Calculated properties

Th at the Ir/TaN coincidence phase boundary, (111) plane of Ir against the N-terminated (0001) plane of WC-type TaN (areal solute density 1/1.02 nm⁻², commensurate 16:13 surface cells, θ = 13.9°, ε(TaN) = 2.7%, 2.7%) was studied in RPBE (remark: not checked against measurements; an idealized interface, with no sites tried inside the TaN), where its segregation energy from a substitutional site in bulk Ir (negative if bound) (most stable site) equals -4.61 eV.

The Va_Si–In_Si complex in diamond cubic Si (charge 0, spin 1/2, about C2h symmetry, nucleus: Si with 3 Si at 2.34 to 2.39 Å and 1 In at 2.86 Å, 3.81 Å from the atom with the most spin, mean of 4 alike) was studied in r2SCAN on HSE06 geometries (remark: sensitive to the k-mesh), where its net spin on the atom (in its Voronoi cell) equals 0.053 electrons.

the gas-phase dissociative electron attachment e⁻ + NbO(OMe)3 → NbO(OMe)2⁻ + OCH3 was studied in B2GP-PLYP-D3(BJ)//ωB97X-D3(BJ) (remark: not checked against measurements), where its thermochemical threshold energy at 0 K equals 3.87 eV.

CH3C(C)OH(ads) → CH2C(C)OH(ads) + H(ads) on the Rh(211) surface was studied in harmonic transition-state theory on rev-vdW-DF2 (remark: this method missed its lab check on barriers), where its log10 of the forward rate constant in s⁻¹ (200 °C) equals 9.6, its log10 of the forward rate constant in s⁻¹ (300 °C) equals 10.1, its log10 of the forward rate constant in s⁻¹ (400 °C) equals 10.4 and its log10 of the backward rate constant in s⁻¹ (300 °C, per site at unit coverages) equals 7.0.

the dissociative attachment process e + AlF2(NH2) → F⁻ + AlF(NH2) in the gas phase was studied in CCSD(T)//ωB97X-D3(BJ) (remark: not checked against measurements), where its thermochemical threshold energy at 0 K equals 3.48 eV.

Within rev-vdW-DF2, TaH2 on Si-terminated TaSi2(10-12) (remark: this method missed its lab check; the surface itself rearranges) is found to have a formation energy (against Ta(s) and H2(g)) of -0.26 eV.

Within rev-vdW-DF2, CH3CHO on Si-terminated CoSi2(111) (remark: this method missed its lab check) is found to have an adsorption energy (negative if bound) of -1.06 eV and a formation energy (against CH4(g), H2O(g) and H2(g)) of 1.49 eV.

Within HSE06 on r2SCAN geometries, a Ga atom (bonded to 5 O; 2.57 Å from the defect) at interstitial H (charge +1; as a hydroxyl; nearest metals Zn at 2.4 Å, Ga at 2.6 Å, Ga at 2.6 Å, Zn at 2.8 Å and Zn at 2.8 Å) in amorphous oxide of Ga and Zn in the atomic ratio 5:1 (remark: such values missed their lab check; a learned potential made the glass) is found to have a quadrupole coupling C_Q of ⁷¹Ga of 8.7 MHz.